r²SCAN gives an In atom (bonded to 6 O; 2.61 Å from the defect) at interstitial H (charge +1; as a hydroxyl; nearest metals In at 2.6 Å, In at 2.6 Å, In at 2.7 Å, In at 3.1 Å and In at 3.3 Å) in amorphous In-Ga-Zn-O (In:Ga:Zn = 3:1:2) (remark: such values missed their lab check, which had only other elements; a learned potential made the glass) a C_Q(¹¹⁵In) of 182 MHz and an electric field gradient asymmetry parameter of 0.59. r2SCAN on HSE06 geometries predicts that F on C's site next to interstitial N in 4H-SiC (space group P63mc) (4H polytype, charge +1, spin 1/2, on the hexagonal site of C, about Cs symmetry, nucleus: Si with 3 C at 1.85 to 1.89 Å and 1 N at 1.86 Å, 1.86 Å from the atom with the most spin, mean of 2 alike) (remark: a lower, rearranged state exists; the isotropic part lacks core polarization) has a Si-29 contact hyperfine constant of 2.05 MHz and an anisotropic HF interaction constant b for ²⁹Si (defined by A∥ = a + 2b) of -0.65 MHz. PBEsol ΔSCF on r2SCAN+rVV10 geometries predicts that a C atom (in C2H3O; bonded to O and C, and to Si and Ni of the surface) of reacted acetic acid (split into C2H3O (on Ni and Si) and OH (on Si)) on clean (010)-oriented NiSi surface (Pnma convention, b shorter than a and c) (coverage 0.89 per nm²) (remark: not checked against measurements; the thin slab distorts; the surface is metastable, as it has a lower form; other products may be lower) has a C 1s binding energy shift with respect to C bound to 2 O and another C in gaseous AcOH (adsorbate-free surface's work function added) of -5.86 eV. HSE06 on r2SCAN+rVV10 geometries predicts that wurtzite Al0.75Sc0.25N with Zn on 2.08% of the cation sites and Si on 2.08% of the cation sites (stress-free, one quasi-random Al34Sc12SiZnN48 cell, uniform polarization reversal through the layered hexagonal structure) (remark: not checked against measurements) has a polarisation switching barrier of 125.7 meV per formula unit. r²SCAN gives amorphous In-Ga-Zn-O (In:Ga:Zn = 3:2:1) (remark: a learned potential made the glass) a ⟨q_Bader⟩ of In of 1.95 e, a ⟨q_Bader⟩ of Ga of 1.94 e, a ⟨q_Bader⟩ of Zn of 1.32 e and a ⟨q_Bader⟩ of O of -1.30 e. PBE0-D3(BJ) on r2SCAN+rVV10 geometries gives one H2 molecule in PSG with a 1:8 P:Si atomic ratio (modeled as Si32P4O74) (at one cell's bottleneck, in a ring of 7 Si, 1 P and 8 O atoms, centred 2.16 Å from the nearest atom of the undisturbed glass, closest contact H to O 2.18 Å) (remark: not checked against measurements; the glass is a bond-switching model) a bottleneck energy of the easiest permeation path through the glass, relative to the permeant in vacuum of 0.33 eV and a migration barrier from the lowest-energy site to the highest saddle point on the most favorable path through the glass of 0.48 eV. rev-vdW-DF2//r2SCAN+rVV10 gives the etch step (*O)3Si(OH) + HF(g) + HF(g) → (*O)2SiF(OH) + *OH + HF(g) (HF breaking the Si-O back bond, with a second HF as the proton's relay) on amorphous SiO2 surface with 4.1 OH nm⁻² (at a site where one Si atom starts bonded to O at 1.60, O at 1.63, O at 1.64, O at 1.64 Å, 1.45 nm² cell) (remark: r2SCAN+rVV10 missed its lab check on barriers; one patch of a glass that a learned potential made; one site of one small amorphous model; the surface is metastable, as it has a lower form) an E(TS) − E(adsorbed state) of 0.96 eV, a TS energy relative to separated reactants of 0.04 eV and an ETS − E_products(ads) of 1.16 eV. PBE0-D3(BJ)//ωB97X-D3(BJ) gives gaseous Co(MeCp)2 (name: bis(methylcyclopentadienyl)cobalt) (remark: not checked against measurements) an EA_vert of 0.23 eV, an adiabatic electron affinity of 0.67 eV and a vertical electron detachment energy of the anion of 0.81 eV.